Compound & Space group & Case & Functional & Remark & Result & measured \\
\hline
MoW2N3 & P3m1 & neutral Mo vacancy (V_Mo) (site 2 of 2), cell size N_atoms = 48 & r²SCAN & - & electronic DOS in a window of about ±0.4 eV centered on the Fermi energy 0.581 states/eV per atom & - \\
Al3As2Sb & I-4m2 & Ge-for-Al substitution (Ge_Al) (next to 4 As), site fraction 1/15 & GGA-PBEsol & - & lattice parameter a 4.147 Å; cell parameter along the c axis 17.54 Å; average distance from the impurity site to the 4 nearest atoms 2.560 Å; per-atom volume change ΔV/V0 0.776 % & - \\
trihafnium tetranitride & I-43d & - & HSE06@PBE & - & theoretical band gap 2.99 eV & Hf3N4 (cubic Th3P4 type, I-43d): band gap 1.8 eV (nearly direct; spectroscopy combined with theory, soft X-ray spectroscopy) \\
Nb2AgLiN3F3 & C2 & - & GGA-PBEsol & - & highest zone-center phonon frequency of the computed cell 1029 cm^-1 & - \\
Re3S4Cl & P-1 & sheet, 2 layers & HSE06@PBE & - & CBM depth below vacuum 5.01 eV & - \\
GaAlIn2O6 & Cm & - & r²SCAN+rVV10 & doubtful: it includes the strain energy of another functional's geometry & ΔH_mix relative to InAlO3 (C2/m) and InGaO3 (C2/m) 4.79 meV atom⁻¹ & - \\
zinc metavanadate & C2 & neutral O vacancy (Vac_O) (site 2 of 3), cell size N_atoms = 36 & vdW-DF2 & - & net spin magnetisation per cell 2 Bohr magnetons; maximum site-projected spin moment 0.926 Bohr magnetons & - \\
löllingite-type ruthenium diarsenide & - & Si-for-As substitution (Si_As), site fraction 1/16 & GGA-PBEsol & - & lattice parameter a 5.454 Å; b-axis lattice constant 6.149 Å; cell parameter along the c axis 2.954 Å; average distance from the impurity site to the 4 nearest atoms 2.442 Å; per-atom volume change ΔV/V0 -0.360 % & - \\
Zr3HfSe8 & P-3m1 & free-standing 2D crystal, 3-layer stack & PBE+D3(BJ) & - & theoretical band gap 0.25 eV & - \\
TiSi2O6 & C2 & - & rigid-ion Morse (force field) & - & highest zone-center phonon frequency of the computed cell 1034 cm^-1; ΔH_mix relative to SiO2 (P3121) and TiO2 (P3121) 15.05 meV atom⁻¹ & - \\
MoNbGe4 & Pmc2_1 & neutral Mo vacancy (V_Mo), cell size N_atoms = 24 & GGA-PBEsol & - & electronic DOS in a window of about ±0.4 eV centered on the Fermi energy 0.432 states/eV per atom & - \\
ScSbSe2Te & R3m & - & SevenNet-l3i5+D3(BJ) (machine-learned potential) & - & lowest zone-centre optic mode frequency (negative when imaginary) 46.41 cm^-1 & - \\
TaY3O7 & Cmcm & - & rSCAN & - & theoretical band gap 3.65 eV & - \\
InVC2 & R3m & (11-20) surface, 10.2 Å film & LDA & - & theoretical minimum direct band gap 0.459 eV & - \\
NbRuSr2O6 & I4/m & (100)-oriented surface, thickness t = 11.1 Å & GGA-PBEsol & - & magnetization M 0.10 μB per atom & - \\
NiPt2Te3 & C2/m & - & MACE-MPA-0 (machine-learned potential) & without LO-TO splitting & ω_max(Γ) 210 cm^-1 & - \\
NaAg2 & Fd-3m & neutral Ag vacancy, 24-atom cell, Ag-rich & GGA-PBE & - & formation energy E_f 0.71 eV & - \\
PbSnSeTe & R3m & (11-20) surface, 6.6 Å film & HSE06@PBE & - & ionisation energy 4.69 eV & - \\
SnGe & F-43m & neutral Ge vacancy (V_Ge), cell size N_atoms = 32 & GGA-PBEsol & - & mean outward relaxation of the nearest neighbours around the defect -0.449 Å; max. displacement of host atoms 0.449 Å & - \\
CsCl-type SiCo & Pm-3m & (110) surface, 9.8 Å film & GGA-PBE & - & surface energy per unit area 0.87 J m⁻² & - \\
ZrHfS4 & P2_1/c & - & GGA-PBEsol & - & shortest interatomic contact 2.497 Å & - \\
Pb3I5Cl & - & free-standing 2D crystal & HSEsol & doubtful: it includes the strain energy of another functional's geometry & enthalpy of mixing from the two-dimensional end members PbI2 and PbCl2 of the same structure type 2.347 meV atom⁻¹ & - \\
ZnCdMgO3 & P3m1 & (11-20)-oriented surface, thickness t = 8.4 Å & GGA-PBE & - & average nearest-neighbor distance ⟨dNN⟩ 1.981 Å; slab thickness between the outermost nuclei 7.299 Å; shortest interatomic contact 1.883 Å & - \\
WMoC & Pnc2 & - & PET-MAD-S 1.6 (machine-learned potential) & - & GH 111.8 GPa; Young's modulus (Voigt–Reuss–Hill average) 297.6 GPa; ν_VRH 0.331 & - \\
germanium disulphide & Ibam & - & r²SCAN+D3(BJ) & doubtful: it includes the strain energy of another functional's geometry & formation energy from the elements -0.44 eV per atom & GeS2 (phase not stated): formation enthalpy -125.4 kJ/mol (298 K) \\
rocksalt strontium monoselenide & Fm-3m & (110)-oriented surface, thickness t = 15.4 Å & GGA-PBEsol & - & theoretical band gap 1.76 eV & bulk SrSe (NaCl structure, Fm-3m): band gap 3.81 eV (2 K, indirect, X-Gamma) \\
AlGa2AsSb2 & F222 & - & LDA & - & electronic DOS in a window of about ±0.4 eV centered on the Fermi energy 0.373 states/eV per atom & - \\
PdLi & P-6m2 & neutral Li vacancy (V_Li), 36-atom cell, Li-rich growth conditions & GGA-PBE & doubtful: it includes the strain energy of another functional's geometry & formation energy E_f 0.97 eV & - \\
Nb2Ta4CN2 & C2 & - & GGA-PBE & - & electronic DOS in a window of about ±0.4 eV centered on the Fermi energy 0.348 states/eV per atom; ΔH_mix relative to Ta6CN2 (P-31m) and Nb6CN2 (P-31m) -3.934 meV atom⁻¹ & - \\
Ag2ReCl6 & R-3 & free-standing 2D crystal, layer count 1 & rev-vdW-DF2 & - & maximum site-projected spin moment 2.291 Bohr magnetons & - \\
AlGa2InSb4 & P1 & - & mBJ & - & theoretical widest DOS gap near the Fermi level EF 0.538 eV; theoretical energy gap between occupied and unoccupied states 0.538 eV & - \\
anatase hafnium dioxide & - & (001)-oriented surface, thickness t = 7.8 Å & r²SCAN & - & CBM depth below vacuum 1.89 eV & HfO2 (phase not stated): electron affinity 2.7 eV \\